amorphous InGaZnO4 (a-InGaZnO4), O atom (of a hydroxyl; neighbours Zn at 2.00 Å (which has 4 O), Zn at 2.15 Å (4 O), In at 2.18 Å (6 O); H at 0.979 Å; 0.98 Å from the defect) at interstitial H (charge +1; as a hydroxyl; nearest metals Zn at 2.5 Å, Zn at 2.5 Å, In at 2.6 Å, Zn at 2.7 Å and Ga at 3.1 Å)
functional: LAK on r2SCAN geometries
remark: such values missed their lab check; a learned potential made the glass; includes a lasting rearrangement of the glass; the sign means little, as η is near 1
¹⁷O quadrupole coupling C_Q (eQV_zz/h): -5.81 MHz
EFG tensor asymmetry: 0.74

titanium diboride in P6/mmm, oxygen trapped by the boron vacancy, O adjacent to 1 B, relative to the vacancy-free host and O2 gas, pure B as reservoir for the removed B
functional: PBEsol on rescaled r2SCAN geometries
remark: not checked against measurements
E_sol (no ZPE): 2.40 eV
dissolution energy with r2SCAN zero-point correction: 2.45 eV

free-standing (0001) film of 6 cation layers cut from layered hexagonal (P63/mmc) GaN, orientation given in the axes of a 3.3 × 3.3 × 4.7 Å cell, both faces clean
functional: r2SCAN+rVV10
remark: not checked against measurements
surface stress along the 3.31 Å cell edge (tensile positive): 2.10 N/m
diagonal component of the surface stress tensor perpendicular to the 3.31 Å lattice vector (tension taken as positive): 2.10 N/m
magnitude of the surface shear stress along the 3.31 Å cell edge: 0.01 N/m

otherwise hydrogen-terminated Si(001) 2x1 surface, reaction I* + H* → HI(g) (recombinative desorption) at the two atoms of one dimer (Ge-I and Ge-H), lateral cell area of 2.36 nm²
functional: HSE06-D3(BJ)//r2SCAN+rVV10
remark: not checked against measurements
ΔE_rxn (separated products): 2.62 eV

(2×2)-O/Ru(0001) (0.25 ML, hcp hollow), F atom (bonded to C; one of 3 alike) of intact adsorbed CF3COOH, surface coverage 0.99 nm⁻²
functional: r2SCAN on r2SCAN+rVV10 geometries
remark: a charge-transfer final state, so the main line may lie higher
Bader charge of F with the core hole (hole charge included): 0.04 e
screening electrons gained by the adsorbate with the core hole (Bader count, which overstates charge transfer): 0.57

4H-silicon carbide, interstitial C paired with an Al-for-Si substitution, 4H polytype, charge 0, spin 1/2, on the quasi-cubic site of Si, about Cs symmetry, nucleus: Si with 4 C at 1.85 to 1.90 Å, 4.54 Å from the atom with the most spin, mean of 2 alike
functional: PBEsol on HSE06 geometries
remark: rough, as it's sensitive to the k-mesh; the isotropic part lacks core polarization
Fermi-contact hyperfine coupling a for silicon-29: -15.6 MHz
anisotropic ²⁹Si hyperfine constant b (A∥ = a + 2b): -0.98 MHz

β-Si3N4(0001) with 6.0 NH2 and 6.0 NH per nm², reaction N-H* + Si2Cl6 → N-Si(SiCl3)Cl2* + HCl (first ligand exchange; SiCl3 = trichlorosilyl), 1.50 nm² cell
functional: transition-state theory on ωB97M-V//r2SCAN+rVV10
remark: r2SCAN+rVV10 missed its lab check on barriers
common logarithm of the barrier-crossing frequency per free site, in s⁻¹, from the gas at 1 Torr and 100 °C: 2.3
common logarithm of the barrier-crossing frequency per free site, in s⁻¹, from the gas at 1 Torr and 200 °C: 1.6
common logarithm of the barrier-crossing frequency per free site, in s⁻¹, from the gas at 1 Torr and 300 °C: 1.2
common logarithm of the barrier-crossing frequency per free site, in s⁻¹, from the gas at 1 Torr and 400 °C: 0.9
log10 of the rate coefficient in s⁻¹ for crossing the barrier out of the adsorbed state at 100 °C: 5.9
log10 of the rate coefficient in s⁻¹ for crossing the barrier out of the adsorbed state at 200 °C: 7.4

oxygen vacancy in amorphous indium–gallium–zinc oxide (In:Ga:Zn atomic ratio 3:1:2), mean across samples, EF at CBM, reservoir ½O2
functional: HISS
remark: a learned potential made the glass; not checked against measurements
lowest defect formation energy over all sites, charge state +2: 2.39 eV
lowest defect formation energy over all sites, charge state 0: 2.69 eV

Rh-terminated RhAl(111) surface, CsCl structure type, atomically flat and clean, p(1×1) cell
functional: r2SCAN
first interlayer spacing relaxation (negative if contracted): -25.8 %

a-Si:H with 10 at.% H (H12Si108 model), one NH3 molecule, guest stationary in the most stable position of one cell, its centre 2.58 Å from the nearest atom of the empty glass, nearest guest–host pair H–H at 1.88 Å
functional: r2SCAN+rVV10
remark: a learned potential made the glass; bonds of the glass change
net charge of the molecule from Bader analysis: -0.01 e
length of the molecule's longest bond: 1.030 angstrom
maximum atomic displacement of the glass: 0.57 angstrom
glass strain energy: 0.55 eV

1,2,4-triazole adsorbed on α-cristobalite SiO2(101) with 4.9 single silanols per nm², coverage 0.61 per nm², intact
functional: r2SCAN+rVV10
adsorbate net charge from Bader analysis: 0.08 e
E_vac(after adsorption) − E_vac(before adsorption): -0.28 eV

cobalt(II) oxide in R3m
functional: rev-vdW-DF2
remark: has imaginary modes; open d shells are described poorly without a U
minimum Co-Co distance: 3.122 angstrom
shortest cobalt-oxygen distance: 1.877 angstrom
minimum O-O distance: 3.122 angstrom